Calculations on Co2Er3Ge4 (space group C2/m, monoclinic) with r2SCAN+DMFT at 600 K with a fixed double counting, paramagnetic, from the conductivity under 0.5 eV yield a DMFT plasma energy from the partial conductivity sum rule with a cutoff of 0.5 eV of 3.47 eV.
Calculations on Ni7O8 (space group C2/m, monoclinic) (double counting: following, bands: r2scan, kelvin: 600, wavelength: 633) with r2SCAN+DMFT at 600 K with no U on the anions, paramagnetic, from the conductivity under 0.5 eV (remark: as a metal, which may be false) yield a DMFT plasma energy from the partial conductivity sum rule with a cutoff of 0.5 eV of 1.07 eV.